Simulation summary

With r2SCAN on r2SCAN+rVV10 geometries, we obtain for an N atom (in C6H18HfN3; bonded to 2 C and Hf, and to W of the surface) of the adsorbed product of the step Hf(NMe2)4 → Hf(NMe2)3* + NMe2* on W(110) with half a monolayer of O adsorbed at three-fold hollows in a (2×1) pattern (surface coverage 0.88 nm⁻²) (remark: the product may have lower forms) a ground-state Bader charge of N of -1.28 e, a final-state Bader charge of N, including the core-hole charge of -1.20 e and a ΔN_Bader of the adsorbate (core-hole state minus ground state, overestimates charge transfer) of 0.51.